Ti<sub>3</sub>GaN<sub>2</sub> (space group P6<sub>3</sub>/mmc), under 10 GPa
functional: r2SCAN+SOC
computed band gap: 0.00 eV

SnCd<sub>3</sub>STe<sub>3</sub> (space group P3m1)
functional: r2SCAN
volume: 34.0 Å³/atom

Nb2MoAl7Co (space group Cm)
functional: PBEsol
bulk modulus: 145 GPa

Lu<sub>3</sub>O<sub>8</sub> (space group P-62m)
functional: PBEsol
formation energy: -1.61 eV/atom

SiSb<sub>4</sub>Se<sub>7</sub> (space group P-3m1)
functional: r2SCAN
remark: doubtful: the gap is so narrow that the bands may be inverted
hole mass (harmonic mean over directions): 0.180 m_e

stibnite Sb<sub>2</sub>S<sub>3</sub> (space group Pnma)
functional: MGGAC
median energy of the optical transitions: 3.955 eV

FeCoZn (space group P3m1)
functional: PBEsol
volume: 11.3 Å³/atom

W<sub>3</sub>NbSe<sub>8</sub> (space group P-6m2)
functional: rev-vdW-DF2
volume: 20.9 Å³/atom

La<sub>2</sub>Ni<sub>4</sub>Sb<sub>2</sub>CN (space group C2/m)
functional: HSE06
volume: 16.4 Å³/atom

TiMoReS<sub>6</sub> (space group P3m1), under 4 GPa
functional: r2SCAN+rVV10
volume: 17.0 Å³/atom

Cu<sub>2</sub>HgGeS<sub>2</sub>Te<sub>2</sub> (space group C2)
functional: PET-OMat-S (machine-learned potential)
bulk modulus: 54 GPa

Cu<sub>5</sub>InF<sub>8</sub> (space group C2/m)
functional: r2SCAN
remark: doubtful: it relaxed to a cell whose proportions differ from the given one's by over 8%
mean electron effective mass: 1.41 m_e